{"compound": "HfGeO4", "space_group": "I-4m2, No. 119", "method": "PET-OMat-S (machine-learned potential)", "bulk modulus [GPa]": 174, "experiment": "HfGeO4 (I41/a): bulk modulus = 242 GPa"}